| Crystal | System | Functional | Remark | Ir 4f7/2 binding energy (referenced to the Fermi level, calibrated to one measured line) [eV] | Ir 4f7/2 chemical shift referenced to the substrate's own Ir 4f7/2 line [eV] |
|---|---|---|---|---|---|
| bare Ir(111) | surface Ir atom (bonded to 2 H and 9 Ir; 0.1 Å above the adsorbate-free surface's top heavy atom) beside reacted H2 (split into 2 × H (on Ir)), coverage 0.98 per nm² | RPBE ΔSCF on r2SCAN+rVV10 geometries | other products may be lower | 60.35 | -0.45 |